Computed values

Q: What does DFT-PBE give for Zr3TiO8 (space group I-42m) (remark: doubtful)?
A: The electron band mass is 2.75 mₑ.

Task: estimate the DFT-PBE result for HfGeO4 (space group Cmmm) (on the lattice of HfSiO4).
Answer: electron band mass 0.39 mₑ

Task: estimate the GLLB-SC result for matlockite-type BaFCl.
Answer: electron band mass 0.58 mₑ

Q: What does DFT-PBEsol give for Ba2SrTi3O9 (space group Cmmm) (uniaxial strain ε = +1.2% along [100])?
A: The electron band mass is 0.56 mₑ.

Q: What does PBE+U give for TiWO5 (space group Cc) ((100) in-plane biaxial strain of +2.4%) (remark: doubtful)?
A: The electron band mass is 1.38 mₑ.

Q: What does DFT-PBEsol give for Ba2BiTaO6 (space group R-3) ((0001) in-plane biaxial strain of -3%)?
A: The electron band mass is 0.51 mₑ.

Task: estimate the DFT-PBE result for Cu2InAlO4 (space group C2/m) (uniaxial strain ε = +1% along [100]).
Answer: electron band mass 0.51 mₑ

Task: estimate the DFT-PBEsol result for Sr2PtSeO6 (space group C2/m) (remark: doubtful).
Answer: electron band mass 0.81 mₑ